Computed values

formula & symmetry & functional & mean Bi–neighbor distance (4 nearest neighbors) [angstrom] & mean As–neighbor distance (4 nearest neighbors) [angstrom] \\
\hline
BaMg$_{2}$BiAs (barium magnesium bismuth arsenide) & C2/m, monoclinic & DFT-PBEsol & 2.920 & 2.744 \\